Computed values

Compound & Space group & Theory & Result \\
\hline
H2FeO2 & P-3m1 & LDA+U & total magnetic moment per atom 0.80 μB per atom \\
Pb3ZrTi2O9 & Cmmm & DFT-r2SCAN & lattice parameter a 5.678 Å; unit cell dimension b 17.01 Å; c-axis length 4.032 Å; calculated density 8.123 g/cm³; average distance from each atom to its closest neighbor 2.090 Å; shortest center-to-vertex distance in the O coordination polyhedron 1.900 Å \\